Calculated properties

| Formula | Space group | System | Theory | Result | experiment |
|---|---|---|---|---|---|
| chalcopyrite InGaP2 | - | temperature: 300, bands: hse06, carriers: holes, doping: 19 | r2SCAN's bands fitted to HSE06's (with spin-orbit coupling) | SOC-included HSE06 gap of the input bands 2.02 eV | - |
| W2Re4Ir | Cmcm, No. 63 | - | r²SCAN | shear modulus 127 GPa; tensile modulus 340 GPa | - |
| CaLuCuZn3As4 | P3m1, No. 156 | temperature: 900, bands: hse06, carriers: electrons, doping: 19 | AMSET without the carriers' screening of phonons (r2SCAN's bands fitted to HSE06's, with spin-orbit coupling) | intrinsic electron–polar-phonon scattering rate at 900 K 130.3 per ps; Seebeck coefficient calculated with AMSET at 900 K and an electron concentration of 10¹⁹ cm⁻³ -423 uV/K | - |
| Ti2TaRe3 | P4/mmm, No. 123 | - | r²SCAN | theoretical bandgap energy 0.0 eV | - |
| LuTh2Si6C2N9 | P4bm, No. 100 | - | r²SCAN | volume 12 Å^3/atom | - |
| NdO(OH) | P2_1, No. 4 | (100)-oriented surface | r2SCAN+rVV10 | surface energy σ 0.7 J/m^2 | - |
| CsLi3Mg3Bi2Se2 | I-4m2, No. 119 | - | r2SCAN+rVV10 | bulk modulus B 27 GPa | - |
| ilmenite-type zinc metastannate | - | - | HSE | magnetization M 0.0 μB/atom | - |
| Rb2CdZn2GeTe6(010) surface | P2_12_12_1, No. 19 | - | r²SCAN | surface energy σ 0.2 J/m^2 | - |
| MoGeSi | I4mm, No. 107 | - | r²SCAN | theoretical bandgap energy 0.0 eV | - |
| Ra6TmAc(BO3)6 | R-3, No. 148 | - | PBE0 | volume 16 Å^3/atom | - |
| sodium disilicate (Na2Si2O5) | P2_1, No. 4 | - | r2SCAN, of the electrons alone, at long wavelengths | linear birefringence 0.010; n 1.498 | Na2Si2O5 (orthorhombic, Pbcn): refractive index 1.5 (at 589 nm, lower of two listed indices) |